Simulation summary

When the sodium gold tin telluride NaAuSnTe₂ (P2/c, monoclinic) is calculated with r2SCAN+rVV10, the real part of the dielectric function at 633 nm is 14 and the imaginary part of the relative permittivity at 633 nm is 9.8.

We ran DFT (r2SCAN) on MnCoNiSb (F-43m) and found that its real part of the dielectric function at 633 nm is 7.2 and its imaginary part of the relative permittivity at 633 nm is 26.

We ran DFT (r2SCAN) on the lanthanum yttrium zinc oxide La₂YZnO (P4/mmm, tetragonal) and found that its real part of the dielectric function at 633 nm is -6.6 and its imaginary part of the relative permittivity at 633 nm is 23.

When Er (P6₃/mmc, hexagonal) is calculated with DFT (r2SCAN), the real part of the dielectric function at 633 nm is 2.1 and the imaginary part of the relative permittivity at 633 nm is 18.

We ran DFT (r2SCAN) on Ca₃Ag₇Zn₄ intermetallic (C2/m, monoclinic) and found that its real part of the dielectric function at 633 nm is -18 and its imaginary part of the relative permittivity at 633 nm is 11.

We ran DFT (r2SCAN) on Hf₂Mn₃Ni intermetallic (R-3m, rhombohedral) and found that its real part of the dielectric function at 633 nm is 0.08 and its imaginary part of the relative permittivity at 633 nm is 27.

We ran DFT (r2SCAN) on HfTiZnC (R3m) and found that its real part of the dielectric function at 633 nm is -0.37 and its imaginary part of the relative permittivity at 633 nm is 14.

When Cu3Au-type TiPt₃ is calculated with DFT (r2SCAN), the real part of the dielectric function at 633 nm is 22 and the imaginary part of the relative permittivity at 633 nm is 47.

We ran DFT (r2SCAN) on Ca₂Zn₂Al₃ intermetallic (C2/m, monoclinic) and found that its real part of the dielectric function at 633 nm is -6.6 and its imaginary part of the relative permittivity at 633 nm is 24.

When BaAuSn₂ intermetallic (Cmcm, orthorhombic) is calculated with DFT (r2SCAN), the real part of the dielectric function at 633 nm is 1.8 and the imaginary part of the relative permittivity at 633 nm is 15.

When the yttrium palladium copper silicide Y₂Pd₃CuSi₄ (P-4m2, tetragonal) is calculated with DFT (r2SCAN), the real part of the dielectric function at 633 nm is -2.1 and the imaginary part of the relative permittivity at 633 nm is 12.

When ordered Mg₂.₅Zn₀.₅Ga₂ (P4/mmm, tetragonal) is calculated with DFT (r2SCAN), the real part of the dielectric function at 633 nm is -24 and the imaginary part of the relative permittivity at 633 nm is 4.4.